Computed values

Within SevenNet-0 (machine-learned potential), C1 Ga1 V2 (R-3m) is found to have a VRH shear modulus G of 49.33 GPa, a Young's modulus (Voigt–Reuss–Hill average) of 134.7 GPa, a C11 of 238.5 GPa, a C12 of 129.5 GPa, a C13 of 134.1 GPa and a C33 of 233.5 GPa. Al4 Ga1 N2 P3 (I-4m2) was studied in GGA-PBEsol, where its VRH shear modulus G equals 58.63 GPa, its Young's modulus (Voigt–Reuss–Hill average) equals 150.2 GPa, its C11 equals 208.6 GPa, its C12 equals 64.24 GPa, its C13 equals 90.75 GPa and its C33 equals 133.6 GPa. Within PET-OMAD-S (machine-learned potential), Sn1 Te1 Zr1 (P4/nmm) is found to have a VRH shear modulus G of 50.63 GPa, a Young's modulus (Voigt–Reuss–Hill average) of 127.4 GPa, a C11 of 136.4 GPa, a C12 of 79.70 GPa, a C13 of 48.86 GPa and a C33 of 162.7 GPa. Cr1 Ni4 Pd1 (F-43m) was studied in PET-OMat-S (machine-learned potential) (remark: not the ground state), where its VRH shear modulus G equals 83.65 GPa, its Young's modulus (Voigt–Reuss–Hill average) equals 215.3 GPa, its C11 equals 259.9 GPa, its C12 equals 122.4 GPa, its C44 equals 95.33 GPa and its ν (Hill average) equals 0.287. CaAg2Te2 (P-3m1) was studied in vdW-DF3-opt2, where its VRH shear modulus G equals 14.94 GPa, its Young's modulus (Voigt–Reuss–Hill average) equals 40.58 GPa, its C11 equals 71.19 GPa, its C12 equals 38.82 GPa and its C13 equals 34.64 GPa. Ag2 Cu2 Y1 Zn2 (Imm2) was studied in PET-OMat-S (machine-learned potential), where its VRH shear modulus G equals 25.03 GPa, its Young's modulus (Voigt–Reuss–Hill average) equals 68.86 GPa, its highest phonon frequency at q = 0 for the cell used in the calculation equals 233.0 cm-1, its formation energy referenced to the I4/mmm phases of YCu4Zn2 and YAg4Zn2 equals 27.00 meV per atom, its ν (Hill average) equals 0.376 and its longitudinal sound speed in the polycrystalline material equals 3.974 km/s. Cs4 Li4 Se1 Te3 (I4mm) was studied in PET-MAD-S 1.6 (machine-learned potential), where its VRH shear modulus G equals 10.35 GPa, its Young's modulus (Voigt–Reuss–Hill average) equals 25.85 GPa, its C11 equals 38.75 GPa, its C12 equals 1.77 GPa, its C13 equals 11.37 GPa and its C33 equals 27.97 GPa. Cu1 Ga2 La1 Zn1 (I-4m2) was studied in PET-OMat-S (machine-learned potential), where its VRH shear modulus G equals 39.77 GPa, its Young's modulus (Voigt–Reuss–Hill average) equals 101.5 GPa, its C11 equals 139.6 GPa, its C12 equals 34.53 GPa, its C13 equals 56.56 GPa and its C33 equals 105.0 GPa.